Within r2SCAN, a Cd$_{Sn}$ center in CaLaPt$_4$Sn$_2$ (P-6m2, No. 187) (1/8 substitution) is found to have a near-Fermi-level density of states (DOS, window half-width ≈ 0.4 eV) of 0.457 states/eV per atom.
Within PET-OMat-S (machine-learned potential), KNaPdS$_2$ (Cmc2$_1$, No. 36) is found to have a bulk modulus K of 34 GPa.
Within HISS, the (010) La$_5$FeAg$_2$ surface (Pbam, No. 55) (film thickness 12.2 Å) is found to have a near-Fermi-level density of states (DOS, window half-width ≈ 0.2 eV) of 0.728 states/eV per atom.
HfVO$_4$ (C2/m, No. 12) was studied in PBEsol (remark: doubtful: the gap is so narrow that the bands may be inverted), where its m$_e$* equals 2.62 m_e.